Calculated properties

DFT (r2SCAN) predicts that the As$_{Ge}$–H$_{i}$ pair in rutile germanium dioxide in P4$_{2}$/mnm (defect charge 0, C1 point symmetry) has a bond length r(H–O) in the defect centre of 0.981 Å, a H···A distance (A = nearest acceptor faced by the defect H, here O) of 1.906 Å and a total spin magnetic moment of 0 μB.